Within DFT (r2SCAN), YRu2Li3 in P6/mmm is found to have a DOS within ~0.2 eV of EF of 0.516 states/eV per atom, a spin polarization ratio near the Fermi energy of -6.70 % and a largest on-site spin moment of 0.657 Bohr magnetons.

Within hybrid DFT (HSE06), HfNbNiRu in #99 (remark: doubtful) is found to have a DOS within ~0.2 eV of EF of 0.523 states/eV per atom.

CuSn in #139 was studied in hybrid DFT (HSE06), where its DOS within ~0.2 eV of EF equals 0.282 states/eV per atom and its average electron speed at the Fermi level equals 12.40 10⁵ m/s.

Within DFT (r2SCAN), CoNaP2V in #119 is found to have a DOS within ~0.2 eV of EF of 0.479 states/eV per atom, a spin polarization ratio near the Fermi energy of 11.38 % and a largest on-site spin moment of 0.962 Bohr magnetons.

A15 AuTa3 (+2.4% uniaxial strain along [110]) was studied in TASK, where its DOS within ~0.2 eV of EF equals 1.184 states/eV per atom.

Within OFR2, Ca2Ir2Pb in #71 is found to have a DOS within ~0.2 eV of EF of 0.500 states/eV per atom.

Within DFT (r2SCAN), Co2GeSiTa2 in #6 is found to have a DOS within ~0.2 eV of EF of 0.676 states/eV per atom.

Within DFT (r2SCAN), CoNi3Si4 in R3 (+3% biaxial strain in the (11-20) plane, other dimensions held) is found to have a DOS within ~0.2 eV of EF of 0.292 states/eV per atom, an E_strained − E_unstrained of 27.80 meV atom⁻¹ and an average in-plane stress (σxx + σyy)/2 (tensile > 0) of 12.50 GPa.

Within DFT-PBEsol, CoPtRh3Al3 in P4mm (remark: doubtful) is found to have a DOS within ~0.2 eV of EF of 0.764 states/eV per atom.

Within PBEsol+SOC, MnNi5PdPt in #123 is found to have a DOS within ~0.2 eV of EF of 1.452 states/eV per atom, a largest on-site spin moment of 3.117 Bohr magnetons and a highest atom-resolved orbital moment mL in absolute value of 0.067 Bohr magnetons.

Within PBEsol+SOC, CCr4OZn2 in #164 (remark: not the ground state; doubtful) is found to have a DOS within ~0.2 eV of EF of 1.045 states/eV per atom.

NaEuAg2Cu2Ge4 in C222 was studied in HSEsol, where its DOS within ~0.2 eV of EF equals 0.325 states/eV per atom and its largest on-site spin moment equals 6.904 Bohr magnetons.

Ru2Pt2PdMn2Ni in C2/m was studied in N12, where its DOS within ~0.2 eV of EF equals 1.266 states/eV per atom, its spin polarization ratio near the Fermi energy equals 27.60 % and its largest on-site spin moment equals 3.037 Bohr magnetons.

Within DFT (LDA), β-MoNi4 (+1.5% uniaxial strain along [110]) is found to have a DOS within ~0.2 eV of EF of 1.007 states/eV per atom.

BaBi2Si in #63 was studied in DFT (LDA) (remark: doubtful), where its DOS within ~0.2 eV of EF equals 0.375 states/eV per atom.

Ag2CuIn2 in C2/m (-1.5% biaxial strain in the (010) plane) was studied in DFT-PBEsol, where its DOS within ~0.2 eV of EF equals 0.278 states/eV per atom, its E_strained − E_unstrained equals 3.914 meV atom⁻¹ and its average in-plane stress (σxx + σyy)/2 (tensile > 0) equals -2.231 GPa.

Within optPBE-vdW, Cu7Ni2 in #71 is found to have a DOS within ~0.2 eV of EF of 0.676 states/eV per atom.

B6CrV2 in #191 was studied in MS-PBEl, where its DOS within ~0.2 eV of EF equals 0.407 states/eV per atom, its spin polarization ratio near the Fermi energy equals -3.23 % and its largest on-site spin moment equals 1.583 Bohr magnetons.

Within DFT (r2SCAN), Au3Hf5 in #123 is found to have a DOS within ~0.2 eV of EF of 0.641 states/eV per atom, a modulus of rigidity (Hill average) of 46.16 GPa, an isotropic Young's modulus in the Voigt–Reuss–Hill (VRH) scheme of 125.2 GPa, a C11 of 202.2 GPa, a C12 of 98.77 GPa and a C13 of 133.7 GPa.

Mo3Ir2Cu3 in R32 was studied in WC, where its DOS within ~0.2 eV of EF equals 0.718 states/eV per atom.

Within r²SCAN+SOC, Li7Al in P-1 is found to have a DOS within ~0.2 eV of EF of 0.362 states/eV per atom.

Bi2ScSe4 in #166 was studied in vdW-DF3-opt1, where its DOS within ~0.2 eV of EF equals 0.403 states/eV per atom.

Cu6InPt in #187 (at 7.5 GPa) was studied in BEEF-vdW, where its DOS within ~0.2 eV of EF equals 0.336 states/eV per atom.

Al2C3Ti5 in #166 (+2% biaxial strain in the (11-20) plane) was studied in DFT (LDA), where its DOS within ~0.2 eV of EF equals 0.358 states/eV per atom.